Within PBEsol, the (101) surface of Cu3Ba2LuO6 (space group P4/mmm) (3.6 Å film) is found to have an electronic density of states near the Fermi level (within about 0.2 eV) of 1.122 states/eV per atom.

Ni2Pt4Si3 (space group Amm2) was studied in PBE, where its theoretical density equals 13.29 g cm⁻³, its mean nearest-neighbour distance equals 2.377 Å, its cell length a equals 3.562 Å, its lattice constant c equals 6.434 Å and its mean bond length at the Ni site for 12-fold coordination equals 2.653 Å.

The (11-20) surface of AlIn2As2Sb (space group P3m1) (8.7 Å film) was studied in PBEsol, where its mean nearest-neighbour distance equals 2.572 Å, its film thickness measured between the outermost atomic centers equals 7.188 Å and its minimum atomic pair distance r_min equals 2.431 Å.

SnZrHf2O8 (space group Pmmm) was studied in r2SCAN, where its cell length a equals 3.215 Å, its b equals 6.807 Å and its lattice constant c equals 6.840 Å.

Within PBE+D3(BJ), As substituting for S (next to 3 Ta) in MoTaS2Se2 (space group P3m1) (1 in 8) is found to have an electronic density of states near the Fermi level (within about 0.4 eV) of 0.375 states/eV per atom.

Within PET-OMAD-S (machine-learned potential), Ge substituting for Al in TiCuAl4 (space group I4/mmm) (1 in 16) is found to have a substitution energy E_sub of -0.72 eV.

Within rVV10, an atomically thin sheet of guanajuatite (Bi2Se3) (1 layer) is found to have an electron affinity of 4.68 eV.

Within mBJ, Sb at the Ge position in Ge3Si3N8 (space group P-6) (16.7% Sb) is found to have a total spin moment m_s of the cell of 1 Bohr magnetons and a maximum atom-resolved spin moment of 0.198 Bohr magnetons.

Ga2In2Sb3P (space group R3m) was studied in PBE, where its ΔH_f equals -0.14 eV atom⁻¹.

The (110) surface of GaAgTe2 (space group I-42d) (4.5 Å film) was studied in LDA (remark: doubtful: it includes the strain energy of another functional's geometry), where its specific surface energy equals 0.37 J/m2.

In3AlP4 (space group Amm2) was studied in PBE, where its ΔH_f equals -0.32 eV atom⁻¹.

Within PBE, Ge3CSi12 (space group Pm) (remark: doubtful: it includes the strain energy of another functional's geometry) is found to have a ΔH_f of 0.12 eV atom⁻¹.

Within HSE06, an atomically thin sheet of Ga3TeSe2 (remark: doubtful: the run may have ended in a false, metastable or unconverged electronic or spin state) is found to have a VBM depth below vacuum of 6.06 eV.

Within r2SCANh, a neutral Cu interstitial defect in NbTaSc2O8 (space group P2) (24-atom cell) is found to have a calculated maximum gap around the Fermi energy of 1.866 eV, a calculated highest occupied to lowest unoccupied eigenvalue gap of 0.000 eV, a total spin moment m_s of the cell of 1 Bohr magnetons and a maximum atom-resolved spin moment of 0.204 Bohr magnetons.

A sheet of MnBi2P2I2 (space group R-3m) (1 layer) was studied in rev-vdW-DF2, where its net magnetic moment μ equals 0.71 μ_B/atom.

A neutral Nb vacancy in NbMoS4 (space group P-6m2) (24-atom cell) was studied in PBE+D3(BJ), where its electronic density of states near the Fermi level (within about 0.4 eV) equals 0.280 states/eV per atom.